Simulation summary

With HSE06, we obtain for a (001)-oriented surface of TiTaB3 [Cmcm, no. 63] (10.7 Å film) a theoretical energy band gap of 0.0 eV. Calculations on a hafnium dopant on a vanadium site (6-fold site) in NbV2 [P6_3/mmc, no. 194] (1 in 24) with r²SCAN yield a mean density of states in a window of roughly ±0.4 eV centred on EF of 1.030 states/eV per atom. With BEEF-vdW, we obtain for a (110)-oriented surface of Au8Ag3Ga2 [Cmmm, no. 65] (20.9 Å film) a theoretical energy band gap of 0.0 eV. With SOGGA, we obtain for Hf2Ni9Sn [P4/mmm, no. 123] a mean density of states in a window of roughly ±0.4 eV centred on EF of 0.363 states/eV per atom. Calculations on Sc4C3 [I-43d, no. 220] with HSE06 yield a direction-averaged hole mass mh (harmonic mean) of 0.196 m_0, a shear modulus (VRH average) of 75.74 GPa, an aggregate Young's modulus Y (VRH) of 188.1 GPa, an elastic modulus C11 of 232.4 GPa, an elastic modulus C12 of 65.73 GPa and an elastic modulus C44 of 71.06 GPa. With r²SCAN, we obtain for a neutral phosphorus vacancy (site 1 of 3) in In4P3Sb [P1, no. 1] (32-atom cell, from the pure elements) an E_form of 2.8 eV. Calculations on a zinc dopant on a palladium site in PdNiGa [P4/nmm, no. 129] (1 in 8) with PET-OMat-S (machine-learned potential) yield a ΔE_sub of 0.7 eV. With rSCAN, we obtain for a neutral oxygen vacancy in PbB2O3F2 [P31m, no. 157] (24-atom cell) a theoretical largest energy gap near the Fermi level of 3.574 eV and a theoretical HOMO-LUMO gap of 3.574 eV. With vdW-DF-cx, we obtain for Cs2AuCuSeS [P1, no. 1] a V/N of 36 Å³ per atom. With HSE06, we obtain for a (100)-oriented surface of CdZn4SSe4 [I-4m2, no. 119] (4.0 Å film) a theoretical energy band gap of 3.0 eV. With GGA-PBEsol, we obtain for Nb6Mo5Pt [Immm, no. 71] an incompressibility of 236 GPa. With GGA-PBEsol, we obtain for a film with its surfaces parallel to the (110) planes of Sc2CoGa (about 9 Å thick, with Ru for the outermost Ga) a mean nearest-neighbor separation of 2.591 Å, an out-of-plane distance between the outermost atoms of 6.917 Å and a distance from a substituted site to the nearest host atom in the film of 2.565 Å.